First-principles data

HSE run on monoclinic CdPb5S6 (cadmium lead sulfide) [C2/m, #12] finished: incompressibility = 54 GPa
HSE run on Ge3Si5 [I-42m], Ga substituting for Ge (site 1 of 2), 1 in 12 (remark: doubtful: it includes the strain energy of another functional's geometry) finished: substitution energy = 0.8 eV
r2SCAN+D4 run on tetragonal Ba3LaO4 (barium lanthanum oxide) [I4/mmm, #139], (1 0 0)-oriented surface, 10.7 Å film finished: surface energy per unit area = 0.4 J/m^2
HSE run on Mg3Cd3Se4Te2 [P3m1], P substituting for Se (site 1 of 4), 1 in 16 finished: computed gap between the highest occupied and lowest unoccupied levels = 0.000 eV
r²SCAN run on orthorhombic Fe5Si (iron silicide) [Cmmm, #65] (remark: doubtful: it relaxed to a cell whose proportions differ from the given one's by over 8%) finished: longitudinal sound velocity v_l (polycrystalline) = 5.364 km s⁻¹, polycrystalline shear wave velocity = 2.295 km s⁻¹, Θ_D (elastic) = 341.7 K
GGA-PBEsol run on MoPd6Al [P4/mmm], Sn substituting for Al, 1 in 4 finished: lattice parameter a = 3.869 Å, c lattice constant = 7.808 Å, ⟨d_NN⟩ (dopant site, 12-fold coordination) = 2.797 Å, atomic volume change ΔΩ/Ω_0 = 1.291 %
r²SCAN run on Chevrel-phase YMo6S8 [R-3, #148] finished: lattice parameter a = 9.141 Å, c lattice constant = 11.32 Å [measured: a = 9.08, c = 11.25 Å (rhombohedral, hexagonal axes)]
HLE16 run on Cs2SrSn2S4 [C2/m], (100) surface, 7.9 Å film finished: IP = 5.6 eV
GGA-PBEsol run on orthorhombic Mn2Fe3Co6Ge (manganese iron cobalt germanide) [Immm, #71] finished: magnetic moment = 1.9 Bohr magnetons per atom
LDA run on Zr2VNi3 [R-3m], neutral Ni-on-V antisite, 24-atom cell, from the pure elements (remark: doubtful: it includes the strain energy of another functional's geometry) finished: defect formation energy = -0.6 eV
HSE run on orthorhombic Rb2CdO2 (rubidium cadmium oxide) [Pbcn, #60], (0 0 1)-oriented surface, 9.4 Å film finished: computed minimum direct band gap = 2.436 eV
GGA-PBEsol run on hexagonal Hf2Cr3Ir intermetallic [P6_3/mmc, #194], neutral vacancy on the Ir sublattice, 36-atom cell finished: N(E) within ~0.4 eV of E_F = 0.995 states/eV per atom
PET-OMat-S (machine-learned potential) run on CaPd2PAs [I4mm], (100) surface, 4.2 Å film finished: surface energy per unit area = 0.7 J/m^2
LDA run on tetragonal TaPd2Cu intermetallic [P4/mmm, #123], (1 1 0)-oriented surface, 4.0 Å film (remark: doubtful: it includes the strain energy of another functional's geometry) finished: surface energy per unit area = 2.3 J/m^2
r²SCAN run on orthorhombic La2TiIr4Ge3 (lanthanum titanium iridium germanide) [C222, #21] finished: N(E) within ~0.4 eV of E_F = 0.631 states/eV per atom
HSE run on triclinic Li3Hg2In3Se6S2 [P1, #1] finished: Θ_D (elastic) = 198.1 K
vdW-DF3-opt2 run on tetragonal ZrZn2Sb (zirconium zinc antimonide) [I-4m2, #119], (1 0 0)-oriented surface, 7.9 Å film finished: workfunction = 4.2 eV
HSE run on hexagonal AuRhO2 (gold rhodium oxide) [P6_3/mmc, #194] finished: computed minimum direct band gap = 2.533 eV
BEEF-vdW run on orthorhombic Ca2NiCuSn4 intermetallic [Amm2, #38], (0 1 0)-oriented surface, 6.5 Å film (remark: doubtful: it includes the strain energy of another functional's geometry) finished: surface energy per unit area = 0.7 J/m^2
r2SCAN+D3(BJ)-ATM+SOC run on TiNbMo [P3m1], (11-20) surface, 4.5 Å film finished: N(E) within ~0.2 eV of E_F = 1.435 states/eV per atom
PET-OMat-S+D3(BJ) (machine-learned potential) run on RbK5As2 [P3m1], neutral K vacancy (next to 3 As, 3 K and 3 Rb), 24-atom cell, from the pure elements finished: defect formation energy = 1.1 eV
r²SCAN run on hexagonal LaNi3Cu2 intermetallic [P6/mmm, #191], substitutional Mn impurity at the Cu site, 1 in 12 finished: lattice parameter a = 5.064 Å, c lattice constant = 3.932 Å, ⟨d_NN⟩ (dopant site, 6-fold coordination) = 2.460 Å, atomic volume change ΔΩ/Ω_0 = 0.716 %
PET-MAD-S 1.6 (machine-learned potential) run on monoclinic MgCu2In2S5 (magnesium copper indium sulfide) [Cm, #8] finished: incompressibility = 67 GPa
HSE run on orthorhombic Ti2Si3 (titanium silicide) [Fmmm, #69], substitutional Zr impurity at the Ti site (11-fold site), 1 in 12 (remark: doubtful: it includes the strain energy of another functional's geometry) finished: substitution energy = -0.5 eV
LAK run on ilmenite-type MgSiO3, substitutional W impurity at the Si site, 1 in 8 (remark: doubtful: it includes the strain energy of another functional's geometry) finished: substitution energy = 4.7 eV
HSE run on tetragonal K2MgH4 (potassium magnesium hydride) [I4/mmm, #139] finished: formation enthalpy = -0.3 eV atom⁻¹
r²SCAN run on tetragonal Fe4Rh5Zn intermetallic [P4/mmm, #123], (1 1 0)-oriented surface, 8.4 Å film finished: workfunction = 4.8 eV
r²SCAN run on Mg2Cd4Y3Ag3 [Imm2] finished: density = 6.978 g cm⁻³, nearest-neighbor distance averaged over all atoms = 2.993 Å, lattice parameter a = 4.962 Å, unit-cell parameter b = 14.91 Å, c lattice constant = 7.003 Å, mean interatomic distance between magnesium and its 8 nearest neighbouring atoms = 3.048 Å
r²SCAN run on HfSi2 [C2/c], Be substituting for Si (next to 4 Hf and 4 Si), 1 in 20 finished: substitution energy = 0.4 eV
r²SCAN run on HfVS2Se2, two-dimensional structure finished: magnetic moment = 0.2 Bohr magnetons per atom
r2SCAN+rVV10 run on scheelite-type SrMoO4, substitutional Rh impurity at the Mo site, 12.5% Rh (remark: doubtful) finished: computed largest spacing between adjacent energy levels near the Fermi level = 1.002 eV
GGA-PBEsol run on tetragonal HfGeO4 [I4_1/amd, #141], neutral H interstitial, 36-atom cell, from the pure elements finished: defect formation energy = 1.9 eV